Simulation summary

Compound, Space group, System, Method, Remark, Total magnetic moment per atom [μB/atom], experiment
CmNi2, Fd-3m, -, PBEsol+SOC, not the ground state, 2.20, -
Y2CrN, #166, +1.5% biaxial strain in the (0001) plane, LDA, -, 0.96, -
MgTaCo2, #123, "+1.6% biaxial strain in the (001) plane, other dimensions held", HISS, -, 0.58, -
L21 Co2MnGa, -, "+1.6% uniaxial strain along [110], other dimensions held", HSE06, -, 1.88, unstrained Co2MnGa (Fm-3m): saturation moment per atom 1.02 μB
Gd3YO, #221, at 0.5 GPa, PBEsol, -, 4.34, -
Lu3Ni2O6, #139, on the lattice of La3Ni2O6, PBEsol, doubtful, 0.03, -
NaLi2MoF6, #148, +3% uniaxial strain along [0001], r2SCAN, -, 0.30, -
cubic spinel MgV2O4, -, -, PBEsol, not the ground state, 0.54, -
Rb2MnSnS4, #121, -, PBEsol, -, 0.00, -
NbAgCo4, #216, -, LDA, doubtful, 0.41, -
Dy2CN2O2, P-3m1, -, HSE06, -, 1.43, -
inverse Heusler Mn2RuSn, #216, -, LDA, -, 1.69, -
Fe3Cu, #194, -, PBEsol, -, 1.22, -
TiV2Co6Sn3, #71, at 16 GPa, r²SCAN+rVV10, -, 0.67, -
FeAuBi3, #11, -, HISS, -, 0.54, -
Pr2CuNi3B4, C222, -, r²SCAN+SOC, -, 0.52, -